{"compound": "Ru diffusion along the Σ9 (114)[1-10] symmetric tilt grain boundary in bcc Mo", "method": "RPBE", "remark": "the same calculation in r2SCAN missed its lab check", "migration energy of the substitutional ruthenium–molybdenum vacancy complex along [1-10] [eV]": 1.24, "migration energy of the substitutional ruthenium–molybdenum vacancy complex along [22-1] [eV]": 1.65, "Ru interstitial(cy) migration barrier along [1-10] [eV]": 1.20, "Ru interstitial(cy) migration barrier along [22-1] [eV]": 2.06}